{"formula": "Ca1 H1 Pd1", "sg": "P4/mmm", "case": "(1 1 1) surface plane", "xc": "r²SCAN", "WF [eV]": 3.0}
{"formula": "NbS", "sg": "P4/nmm", "xc": "r²SCAN", "formation energy [eV/atom]": -0.9}
{"formula": "CdI2-type nickel ditelluride", "case": "(0001) surface plane, NSP calculation", "xc": "GGA-PBE", "specific surface energy [J m-2]": 0.1}
{"formula": "La4Ir16B16H", "sg": "P-4", "case": "no spin", "xc": "r²SCAN", "cell volume per atom [Å3/atom]": 13}
{"formula": "Be3Sb2O6", "sg": "I-43m", "xc": "r²SCAN", "cell volume per atom [Å3/atom]": 12}
{"formula": "W2CO2", "sg": "P3m1", "case": "(0001) surface", "xc": "r²SCAN", "specific surface energy [J m-2]": 0.0}
{"formula": "K1 Te2 Y1", "sg": "R-3m", "case": "H interstitial", "xc": "the study of a defect (r²SCAN+rVV10, against HSE06's band edges)", "formation energy of the defect with the Fermi level at mid-gap, under growth conditions that favour it [eV]": 1.98}
{"formula": "Li2TeO4", "sg": "C2/c", "xc": "r²SCAN", "net magnetization [μB/atom]": 0.0}
{"formula": "RbScS2", "sg": "R-3m", "xc": "r²SCAN+rVV10", "crystal density [g/cc]": 3.36, "E_compound − E_competing phases [meV atom⁻¹]": -59, "cohesive energy Ec [eV/atom]": 4.81}
{"formula": "Mg2SiO4", "sg": "Fd-3m", "xc": "HSE", "calculated Eg [eV]": 7.0, "measured": "Mg2SiO4 (forsterite, Pnma): optical gap = 7.5 eV (single crystal, onset of absorption, possibly excitonic, band gap may be higher, optical transmission)"}
{"formula": "Ag1 Au1 Ba2", "sg": "Amm2", "xc": "r²SCAN", "calculated Eg [eV]": 0.0}
{"formula": "Li6Al2TiO8", "sg": "P-1", "xc": "r²SCAN", "crystal density [g/cc]": 2.60, "E_compound − E_competing phases [meV atom⁻¹]": 43, "cohesive energy Ec [eV/atom]": 5.31}
{"formula": "Cs2 O2 Sn1", "sg": "P21/c", "xc": "r²SCAN+rVV10", "crystal density [g/cc]": 5.21, "cohesive energy Ec [eV/atom]": 3.70}
{"formula": "KAs4O6Cl", "sg": "P6/mmm", "xc": "HSE", "calculated smallest direct gap [eV]": 4.69}
{"formula": "Al2 B3 Ga1", "sg": "P-3m1", "xc": "r²SCAN", "crystal density [g/cc]": 4.04, "E_compound − E_competing phases [meV atom⁻¹]": 61, "cohesive energy Ec [eV/atom]": 4.75, "DOS(EF) [per eV per atom]": 0.21}
{"formula": "ThNCl", "sg": "P4/nmm", "xc": "r²SCAN", "crystal density [g/cc]": 7.98, "E_compound − E_competing phases [meV atom⁻¹]": -318, "cohesive energy Ec [eV/atom]": 6.45}
{"formula": "P1 Pd9", "sg": "Cm", "case": "(0 0 1) surface plane, alternative slab cut", "xc": "r²SCAN", "specific surface energy [J m-2]": 1.4}
{"formula": "Cu1 O4 P1", "sg": "C2/c", "case": "(1 0 -1) surface plane", "xc": "r²SCAN+rVV10", "remark": "may be polar", "specific surface energy [J m-2]": 1.0}
{"formula": "Ir1 Sn3 Th1", "sg": "I4mm", "xc": "r²SCAN+rVV10", "formation energy [eV/atom]": -0.4}
{"formula": "Al1 Li2 N1 O1", "sg": "P63mc", "xc": "DD-r²SCANH", "calculated Eg [eV]": 6.8}
{"formula": "As2 Ba1 Co1 Ru1", "sg": "I-4m2", "case": "(0 0 1) surface plane, NSP calculation", "xc": "r²SCAN+rVV10", "WF [eV]": 1.9}
{"formula": "spinel MgRh2O4", "xc": "r²SCAN", "crystal density [g/cc]": 6.26, "E_compound − E_competing phases [meV atom⁻¹]": -8, "cohesive energy Ec [eV/atom]": 4.92}
{"formula": "Ta5Ga3", "sg": "I4/mcm", "xc": "r²SCAN", "crystal density [g/cc]": 13.91, "E_compound − E_competing phases [meV atom⁻¹]": 18, "cohesive energy Ec [eV/atom]": 6.36, "DOS(EF) [per eV per atom]": 0.52}
{"formula": "NaPt3B", "sg": "Pm-3m", "case": "(111) surface", "xc": "r²SCAN+rVV10", "specific surface energy [J m-2]": 1.7}